{"compound": "amorphous InGaZnO4 (a-InGaZnO4)", "system": "O atom (bonded to 2 Ga and 2 Zn; 2.82 Å from the defect) at interstitial H (charge +1; as a hydroxyl; nearest metals Ga at 2.5 Å, Zn at 2.5 Å, Zn at 2.7 Å, Ga at 2.7 Å and Ga at 2.8 Å)", "method": "HSE06 on r2SCAN geometries", "remark": "such values missed their lab check; a learned potential made the glass; includes a lasting rearrangement of the glass", "quadrupole coupling C_Q of ¹⁷O [MHz]": 4.44}